Simulation summary

We ran PBEsol on MgGeN2 [R-3m] (remark: without LO-TO splitting) and found that its highest zone-center phonon is 670 cm-1.
We ran MACE-MPA-0 (machine-learned potential) on PbLi2NAs [P4/mmm] ((001) in-plane biaxial strain of +1%, no out-of-plane cell relaxation) (remark: without LO-TO splitting) and found that its highest zone-center phonon is 468 cm-1.
We ran r2SCAN on Pd5TlSe [P4/mmm] (remark: without LO-TO splitting) and found that its highest zone-center phonon is 197 cm-1.
When SnTa2Sr3O9 [P4/mmm] is calculated with MACE-MPA-0 (machine-learned potential) (remark: without LO-TO splitting), the highest zone-center phonon is 621 cm-1.
When a sheet of SbAlSe2Te is calculated with PBEsol (remark: without LO-TO splitting), the highest zone-center phonon is 318 cm-1.
We ran GFN1-xTB (tight binding) on hcp Ag [P63/mmc] (-3.6% biaxial strain in the (0001) plane) (remark: without LO-TO splitting) and found that its highest zone-center phonon is 146 cm-1.
We ran PET-OMAD-S (machine-learned potential) on Ga3As2Sb [I-4m2] (remark: without LO-TO splitting) and found that its highest zone-center phonon is 245 cm-1.
When Al4P2AsSb [Pmm2] (-2% (010) biaxial strain) is calculated with GFN1-xTB (tight binding) (remark: without LO-TO splitting), the highest zone-center phonon is 422 cm-1.